Simulation summary

Crystal & Space group & Method & Imaginary refractive index k of the film at 365 nm & Re(ñ) of the film at 365 nm \\
\hline
SnMgBi2S5 & P3m1 & r2SCAN with the gap of HSE06, with independent particles & 2.10 & 4.33 \\
GaGe$_{3}$Si$_{4}$ & Pmm2 & r2SCAN, with independent particles & 1.91 & 4.71 \\
OsW$_{2}$N & P6$_{3}$/mmc & r2SCAN, with independent particles & 3.06 & 4.70 \\
Cr$_{3}$O$_{8}$ & Cmmm & r2SCAN, with independent particles & 2.15 & 1.42 \\
Tc$_{8}$V$_{6}$Nb$_{17}$O$_{16}$ & P4mm & r2SCAN, with independent particles & 3.15 & 2.73 \\
CuAgO$_{2}$ & R$\bar{3}$m & r2SCAN+U with the gap of HSE06, with independent particles & 2.20 & 2.50 \\
AlZnY & P6$_{3}$/mmc & r2SCAN, with independent particles & 2.39 & 2.80 \\
BiDySbAsSe$_{6}$ & P2$_{1}$/m & r2SCAN with the gap of HSE06, with independent particles & 2.57 & 3.94 \\
Rh$_{3}$AgSe$_{8}$ & R$\bar{3}$ & r2SCAN+rVV10, with independent particles & 2.44 & 2.90 \\
Bi$_{3}$Pt$_{2}$PdIr$_{6}$Hf$_{6}$Sc$_{3}$Sb$_{6}$ & Imm2 & r2SCAN with the gap of HSE06, with independent particles & 2.49 & 4.01 \\
Ca3LaGe4 & Pmm2 & r2SCAN, with independent particles & 2.64 & 2.93 \\
Sn$_{3}$Ru$_{12}$MgSc$_{8}$ & I4/mmm & r2SCAN, with independent particles & 2.43 & 3.70 \\
Al$_{3}$BeLaCaSi$_{4}$ & P3m1 & r2SCAN, with independent particles & 2.67 & 3.58 \\
NiO2 & P2/m & r2SCAN with the gap of HSE06, with independent particles & 2.12 & 3.94 \\
AlGaLiSiSb & R3m & r2SCAN with the gap of HSE06, with independent particles & 2.28 & 4.74 \\
scandium dodecaboride (ScB$_{12}$) & Fm$\bar{3}$m & r2SCAN, with independent particles & 1.85 & 2.91 \\
Dy$_{2}$Ge$_{6}$Se$_{9}$ & R$\bar{3}$m & r2SCAN with the gap of HSE06, with independent particles & 3.27 & 2.64 \\
Rh$_{2}$ZnTe$_{4}$ & Fd$\bar{3}$m & r2SCAN+rVV10 with the gap of HSE06, with independent particles & 2.49 & 2.55 \\
AlReSc$_{2}$ & Fm$\bar{3}$m & r2SCAN, with independent particles & 2.91 & 3.27 \\
monoclinic cobalt diarsenide & - & r2SCAN with the gap of HSE06, with independent particles & 3.63 & 4.10 \\
HfZrRh2Sb2 & P-4m2 & r2SCAN with the gap of HSE06, with independent particles & 3.01 & 4.16 \\
HfSbTe & P4/nmm & r2SCAN, with independent particles & 2.80 & 3.68 \\
Mn$_{3}$ZnO$_{7}$ & R$\bar{3}$ & r2SCAN with the gap of HSE06, with independent particles & 0.02 & 2.85 \\
Rh11VO18 & P3 & r2SCAN+U with the gap of HSE06, with independent particles & 1.65 & 4.13 \\
Ta2Ni4Ir & C2/m & r2SCAN, with independent particles & 3.69 & 3.33 \\
Ir$_{2}$Te$_{5}$ & Pnnm & r2SCAN+rVV10, with independent particles & 2.80 & 3.12 \\
Cu2CoO2(BO3) & P21/c & r2SCAN+U with the gap of HSE06, with independent particles & 0.02 & 2.60 \\
ReB2-type MnB2 & P63/mmc & r2SCAN, with independent particles & 3.06 & 3.68 \\
half-Heusler SnPtHf & - & r2SCAN with the gap of HSE06, with independent particles & 3.13 & 4.49 \\
MoNbTaSi6 & P2 & r2SCAN, with independent particles & 2.54 & 3.96 \\
MoSc$_{3}$N$_{4}$ & P2/c & r2SCAN with the gap of HSE06, with independent particles & 1.96 & 2.24 \\
W$_{2}$TaGeSi$_{5}$ & C2 & r2SCAN, with independent particles & 2.43 & 4.02 \\